DFT results

According to r2SCAN, CsCl-type ScAl has a bulk modulus B of 82 GPa.